Calculated properties

Task: estimate the DFT-r2SCAN result for Bi2SrO6 (space group P-31m).
Answer: nearest-neighbour bond length d(Bi–O) 2.11 angstrom and nearest-neighbour bond length d(Sr–O) 2.56 angstrom

Task: estimate the r2SCAN+rVV10 result for AuCuBr2Cl2 (space group C2/c).
Answer: nearest-neighbour bond length d(Cu–Cl) 2.32 angstrom, nearest-neighbour bond length d(Au–Cl) 2.34 angstrom and nearest-neighbour bond length d(Cu–Br) 2.40 angstrom

Task: estimate the r2SCAN+rVV10 result for Sb2P4O13 (space group C2/c).
Answer: nearest-neighbour bond length d(P–O) 1.47 angstrom and nearest-neighbour bond length d(Sb–O) 2.04 angstrom

Q: What does DFT-r2SCAN give for rhombohedral C3S (space group R3m)?
A: The nearest-neighbour bond length d(Si–O) is 1.62 angstrom and the nearest-neighbour bond length d(Ca–O) is 2.31 angstrom.

Q: What does DFT-r2SCAN give for CaTe2O5 (space group P21/c)?
A: The nearest-neighbour bond length d(Te–O) is 1.85 angstrom and the nearest-neighbour bond length d(Ca–O) is 2.30 angstrom.

Task: estimate the DFT-r2SCAN result for ordered PbZr0.5Ti0.5O3 (space group P4mm).
Answer: nearest-neighbour bond length d(Ti–O) 1.74 angstrom, nearest-neighbour bond length d(Zr–O) 1.97 angstrom and nearest-neighbour bond length d(Pb–O) 2.52 angstrom

Task: estimate the DFT-r2SCAN result for Al8Mn4Zr (space group I4/mmm).
Answer: nearest-neighbour bond length d(Mn–Al) 2.54 angstrom and nearest-neighbour bond length d(Zr–Al) 2.93 angstrom

Task: estimate the r2SCAN+rVV10 result for GaInCuAgSe4 (space group I-4).
Answer: nearest-neighbour bond length d(Cu–Se) 2.41 angstrom, nearest-neighbour bond length d(Ga–Se) 2.42 angstrom, nearest-neighbour bond length d(In–Se) 2.61 angstrom and nearest-neighbour bond length d(Ag–Se) 2.62 angstrom

Q: What does r2SCAN+rVV10 give for BaMg2Sb2 (space group P-3m1)?
A: The nearest-neighbour bond length d(Mg–Sb) is 2.89 angstrom and the nearest-neighbour bond length d(Ba–Sb) is 3.52 angstrom.

Task: estimate the r2SCAN+rVV10 result for VMn3Te8 (space group R-3m).
Answer: nearest-neighbour bond length d(Mn–Te) 2.70 angstrom and nearest-neighbour bond length d(V–Te) 2.71 angstrom

Task: estimate the DFT-r2SCAN result for Sc3NiC4 (space group Immm).
Answer: dNN(C–C) 1.46 angstrom, nearest-neighbour bond length d(Ni–C) 2.06 angstrom and nearest-neighbour bond length d(Sc–C) 2.35 angstrom

Task: estimate the r2SCAN+rVV10 result for NiLaCaSi (space group R3m).
Answer: nearest-neighbour bond length d(Ni–Si) 2.33 angstrom, nearest-neighbour bond length d(La–Ni) 3.02 angstrom and nearest-neighbour bond length d(Ca–Si) 3.03 angstrom

Task: estimate the DFT-r2SCAN result for pyrite-type silicon diphosphide.
Answer: dNN(P–P) 2.15 angstrom and nearest-neighbour bond length d(Si–P) 2.41 angstrom

Task: estimate the DFT-r2SCAN result for yttrium aluminium monoclinic (Y4Al2O9) (space group P2_1/c).
Answer: nearest-neighbour bond length d(Al–O) 1.74 angstrom and nearest-neighbour bond length d(Y–O) 2.20 angstrom

Task: estimate the r2SCAN+rVV10 result for Ta2Te2Se (space group C2/m).
Answer: nearest-neighbour bond length d(Ta–Se) 2.58 angstrom and nearest-neighbour bond length d(Ta–Te) 2.77 angstrom

Q: What does DFT-r2SCAN give for RuNbO4 (space group I41md)?
A: The nearest-neighbour bond length d(Nb–O) is 1.93 angstrom and the nearest-neighbour bond length d(Ru–O) is 1.95 angstrom.

Task: estimate the r2SCAN+U result for V2TaO6 (space group Amm2).
Answer: nearest-neighbour bond length d(V–O) 1.79 angstrom and nearest-neighbour bond length d(Ta–O) 1.90 angstrom

Q: What does DFT-r2SCAN give for Ta4MoC4 (space group I4/m)?
A: The nearest-neighbour bond length d(Ta–C) is 2.13 angstrom and the nearest-neighbour bond length d(Mo–C) is 2.19 angstrom.

Q: What does DFT-r2SCAN give for K2NiF4-type dibarium stannate?
A: The nearest-neighbour bond length d(Sn–O) is 2.07 angstrom and the nearest-neighbour bond length d(Ba–O) is 2.65 angstrom.

Task: estimate the r2SCAN+rVV10 result for FeSrB (space group P4/nmm).
Answer: nearest-neighbour bond length d(Fe–B) 1.99 angstrom and nearest-neighbour bond length d(Sr–Fe) 3.13 angstrom

Q: What does DFT-r2SCAN give for Ti3ScN4 (space group Cmmm)?
A: The nearest-neighbour bond length d(Ti–N) is 2.11 angstrom and the nearest-neighbour bond length d(Sc–N) is 2.18 angstrom.

Task: estimate the DFT-r2SCAN result for Ca3Ge2P4 (space group P21/c).
Answer: nearest-neighbour bond length d(Ge–P) 2.29 angstrom and nearest-neighbour bond length d(Ca–P) 2.90 angstrom

Task: estimate the DFT-r2SCAN result for Y2BaSi2O7F2 (space group P-1).
Answer: nearest-neighbour bond length d(Si–O) 1.60 angstrom, nearest-neighbour bond length d(Y–F) 2.19 angstrom, nearest-neighbour bond length d(Y–O) 2.24 angstrom and nearest-neighbour bond length d(Ba–F) 2.62 angstrom

Q: What does r2SCAN+rVV10 give for ordered Mg0.5Hg0.5Se0.5S0.5 (space group R3m)?
A: The nearest-neighbour bond length d(Mg–S) is 2.49 angstrom, the nearest-neighbour bond length d(Hg–S) is 2.55 angstrom and the nearest-neighbour bond length d(Mg–Se) is 2.57 angstrom.